Compound	Space group	Theory	Reflectance (450 nm) [%]	Reflectance (550 nm) [%]	Reflectance (633 nm) [%]	Reflectance (650 nm) [%]
Nb14MoPt	P4/mmm	r²SCAN	58	63	66	67
Mg<sub>8</sub>Bi	I4/mmm	r²SCAN	82	81	82	83
Zr<sub>2</sub>Ni	C2/m	r²SCAN	55	59	59	60
EuGaAl<sub>3</sub>	I4mm	r²SCAN	58	57	53	53